Task: estimate the r²SCAN+rVV10 result for the baddeleyite-type HfO₂(−111)–Ta(110) interface (remark: this method failed a lab check: a work of adhesion's change between two substrates).
Answer: ideal work of separation (W_sep) 2.06 J/m², adhesion work (no more than twice the surface energy of the metal) 2.06 J/m² and contact angle 106 degrees

Task: estimate the r²SCAN with hybrid band edges result for the amorphous Zr₀.₆Al₀.₄O₁.₁N₀.₄₇/4H-SiC heterojunction (remark: a learned potential made the glass; this method failed a lab check: barrier for electrons).
Answer: CBO (insulator − the semiconductor) -0.224 eV

Task: estimate the r²SCAN with HSE06 band edges result for the Pt₂Ge/Si(100) metal-semiconductor junction.
Answer: n-type SBH 0.67 eV and p-type SBH 0.45 eV

Q: What does r²SCAN+rVV10 with HSE06 band edges give for AlF₃(11-20) on top of monoclinic HfO₂(10-1)?
A: The VBO (film − the substrate) is -4.31 eV and the CBO (film − the substrate) is 0.77 eV.

Task: estimate the DFT-r2SCAN result for the amorphous Ta₂O₅/1L MoTe₂ heterojunction (remark: a learned potential made the glass; this method failed its lab check).
Answer: volumetric mass density of the gate dielectric 6.855 g/cm^3 and electronic contribution to the insulator's dielectric constant 3.909

Task: estimate the DFT-r2SCAN result for the Si₀.₅Ge₀.₅/Ge(001) heterojunction with an interfacial Ge or Si atom replaced by In (1.55 × 10¹⁴ atoms per square centimeter) (remark: the alloy is an ordered stand-in).
Answer: relative energy E_rel on an interior Ge lattice site (main interface site taken as zero) -0.02 eV, energy for Ge-site substitution in the sixth atomic plane of Ge with respect to the main interfacial site -0.01 eV, E_rel (substitutional, Ge atomic layer 3, main interface site = 0) 0.00 eV, energy at the substitutional site in the second Ge atomic layer relative to the main interface site 0.01 eV, energy on the substitutional site in the first atomic layer of Ge relative to the main interface site 0.08 eV and relative energy when substituting for Ge in the first Si₀.₅Ge₀.₅ atomic layer (main interface site = 0) 0.11 eV

Q: What does r²SCAN+rVV10 give for Fm-3m NdS(100) on P-3m1 HfTe2(0001)?
A: The separation work is 0.82 J/m², the closest atomic contact across the interface is 3.24 Å and the Φ(film) − Φ(substrate) is -2.43 eV.

Q: What does r²SCAN+rVV10 with HSE06 band edges give for MnO₂(110) on top of PtGeSe(010)?
A: The VBO (film − the substrate) is -1.23 eV and the CBO (film − the substrate) is -0.35 eV.

Q: What does r²SCAN+rVV10 give for 1L antimonene supported on Co(0001)?
A: The rigid work of separation is 1.458 J/m², the vertical distance between the monolayer and the surface is 2.376 Å, the work function Φ of the contact is 5.067 eV and the VL shift on addition of the two-dimensional layer is -0.764 eV.

Q: What does r²SCAN+rVV10 give for P63/mmc ZrNi3(10-10) on Pm-3m BaZrO3(100) (remark: this method failed a lab check: work of separation)?
A: The separation work is 2.23 J/m².

Q: What does r²SCAN+rVV10 give for Se(10-10) with a TaB₂(10-12) overlayer?
A: The closest atomic contact across the interface is 1.99 Å and the interface dipole is -0.49 eV.

Q: What does r²SCAN+rVV10 give for Al₅C₃N(0001) with an InSb(111)A overlayer?
A: The separation work is 0.57 J/m² and the closest atomic contact across the interface is 2.67 Å.

Task: estimate the a dielectric-dependent hybrid with spin–orbit coupling result for β-Ga2O3/β-AlGaO3 on β-Ga2O3(010).
Answer: CBO (second layer − the first layer) 1.058 eV, calculated Eg(first layer) 5.041 eV and calculated Eg(second layer) 6.116 eV

Task: estimate the HSE06 with spin–orbit coupling result for the interface of Ga₀.₇₅In₀.₂₅As with AlP₀.₁₂₅As₀.₈₇₅, coherently strained to (001)-oriented GaAs.
Answer: CBO (second layer − the first layer) 0.296 eV, VBO (first layer − the second layer) 0.728 eV, calculated Eg(first layer) 0.950 eV and calculated Eg(second layer) 1.974 eV

Task: estimate the r²SCAN+rVV10 result for ScAl₃(100) with a VB(010) overlayer.
Answer: separation work 5.32 J/m², closest atomic contact across the interface 2.43 Å and Φ(film) − Φ(substrate) -0.05 eV

Q: What does dielectric-dependent PBE0 give for the amorphous Ti₀.₇Si₀.₃O₁.₄₅N₀.₃₆/Si heterojunction (remark: a learned potential made the glass; this method failed its lab check)?
A: The calculated gate dielectric bandgap is 4.275 eV.